Simulation summary

Zr2NbC3 (space group Pnma) by r2SCAN meta-GGA -> r2SCAN electron-phonon resistivity at 300 K in the lowest-resistivity direction 30.16 micro-ohm cm
CrB4 (space group Pnnm) by r2SCAN meta-GGA -> r2SCAN electron-phonon resistivity at 300 K in the lowest-resistivity direction 10.74 micro-ohm cm
Tc2Ge (space group I4/mmm) by r2SCAN meta-GGA -> r2SCAN electron-phonon resistivity at 300 K in the lowest-resistivity direction 16.18 micro-ohm cm
Ti2HgN (space group P63/mmc) by r2SCAN meta-GGA -> r2SCAN electron-phonon resistivity at 300 K in the lowest-resistivity direction 16.50 micro-ohm cm
LaRuSi3 (space group I4mm) by r2SCAN meta-GGA -> r2SCAN electron-phonon resistivity at 300 K in the lowest-resistivity direction 20.63 micro-ohm cm, ρ_max/ρ_min over crystal directions in r2SCAN 1.55, Ziman resistivity ρ_e-ph at T = 77 K (r²SCAN) 3.36 micro-ohm cm, phonon-limited (1/ρ)(dρ/dT) at T = 300 K from r2SCAN 0.382 % per K, r2SCAN Drude scattering time τ at 300 K 9.9 fs, r2SCAN plasma frequency 4.28 eV
BaLaSn (space group I4/mmm) by r2SCAN meta-GGA -> r2SCAN electron-phonon resistivity at 300 K in the lowest-resistivity direction 114.34 micro-ohm cm, ρ_max/ρ_min over crystal directions in r2SCAN 32.23, Ziman resistivity ρ_e-ph at T = 77 K (r²SCAN) 39.58 micro-ohm cm, phonon-limited (1/ρ)(dρ/dT) at T = 300 K from r2SCAN 0.338 % per K, r2SCAN Drude scattering time τ at 300 K 7.6 fs, r2SCAN plasma frequency 1.96 eV
YAgIn2 (space group I4/mmm) by r2SCAN meta-GGA -> r2SCAN electron-phonon resistivity at 300 K in the lowest-resistivity direction 14.42 micro-ohm cm
ZrNb2AlC2 (space group P63/mmc) by r2SCAN meta-GGA -> r2SCAN electron-phonon resistivity at 300 K in the lowest-resistivity direction 13.88 micro-ohm cm
YCuIn2 (space group I4/mmm) by r2SCAN meta-GGA -> r2SCAN electron-phonon resistivity at 300 K in the lowest-resistivity direction 13.05 micro-ohm cm
PaCu2In (space group Fm-3m) by r2SCAN meta-GGA -> r2SCAN electron-phonon resistivity at 300 K in the lowest-resistivity direction 16.51 micro-ohm cm
Na2ZrN2 (space group P-3m1) by r2SCAN meta-GGA -> r2SCAN electron-phonon resistivity at 300 K in the lowest-resistivity direction 20.74 micro-ohm cm
Ti2InN (space group P63/mmc) by r2SCAN meta-GGA -> r2SCAN electron-phonon resistivity at 300 K in the lowest-resistivity direction 32.76 micro-ohm cm